First-principles data

With DFT (LDA), we obtain for Zn₃Te₂O (Cmc2₁, No. 36) (remark: doubtful: it includes the strain energy of another functional's geometry) a mixing enthalpy with respect to P63mc ZnO and P63mc ZnTe of 106.8 meV/atom.